trigonal Al3PtNb2 [P3m1, trigonal] by SevenNet-0 (machine-learned potential) (remark: doubtful: it relaxed to a cell whose proportions differ from the given one's by over 8%) → formation enthalpy -0.39 eV/atom
orthorhombic ordered Ba0.5Sr1.5Zn0.5Cd0.5 [Amm2, orthorhombic] by r2SCAN → formation enthalpy -0.18 eV/atom
Ba2SeS2 [Cmc21] by SevenNet-l3i5 (machine-learned potential) → formation enthalpy -1.62 eV/atom
orthorhombic MnAuCsTe2 [Cmme, orthorhombic] by MACE-MPA-0 (machine-learned potential) (remark: not the ground state) → formation enthalpy -0.52 eV/atom
CoTeI [Pmmn] by rVV10 → formation enthalpy -0.27 eV/atom
cubic AlPtSi [F-43m, cubic] by RPA@r2SCAN → formation enthalpy -0.71 eV/atom
hexagonal Al3ZnY2 [P6_3/mmc, hexagonal] by vdW-DF3-opt2 → formation enthalpy -0.50 eV/atom
SnSi2Ge2O9 [C2] by PBEsol → formation enthalpy -2.10 eV/atom